DFT results

MoS4W (P-6m2), -1.2% biaxial strain in the (0001) plane; vdW-DF; harmonic average of the effective mass of holes over crystal directions: 0.910 m_0; ΔE vs. the undeformed cell: 4.557 meV/atom; mean in-plane stress (negative in compression): -3.150 GPa
ScAlO3 (R3m); r²SCAN; harmonic average of the effective mass of holes over crystal directions: 0.899 m_0
Bi2GaInO6 (P-6m2), at 6 GPa; LDA; harmonic average of the effective mass of holes over crystal directions: 1.253 m_0
BiFe2LaO6 (R3), -4.5% biaxial strain in the (11-20) plane, other dimensions held; GGA-PBE (remark: doubtful); harmonic average of the effective mass of holes over crystal directions: 1.798 m_0
Mg4S3Te (Pm); GGA-PBEsol (remark: doubtful); harmonic average of the effective mass of holes over crystal directions: 0.663 m_0
Sr3SnZr2O9 (Cmmm), at 12 GPa; GGA-PBEsol (remark: doubtful); harmonic average of the effective mass of holes over crystal directions: 1.134 m_0
h-BN (P6_3/mmc), +1% biaxial strain in the (0001) plane; rVV10 (remark: doubtful); harmonic average of the effective mass of holes over crystal directions: 0.975 m_0
GaInO3 (R32); LDA (remark: doubtful); harmonic average of the effective mass of holes over crystal directions: 2.272 m_0